DFT results

formula	space group	case	method	result
CoW	Pmma, #51	+0.75% biaxial strain in the (001) plane	PET-MAD-S 1.6 (machine-learned potential)	lowest optical phonon at the zone centre (negative if imaginary) 44.25 cm⁻¹
RhIr₃Sr₂	R3̄m, #166	-	PET-OMat-S (machine-learned potential)	volume 19.4 Å³/atom
KRbAg2O4	Amm2	at 2.5 GPa	HSE06	calculated smallest direct gap 2.893 eV
ZrTeS₄	C2/m, #12	-	OFR2	hole mass (harmonic mean over directions) 0.303 m_e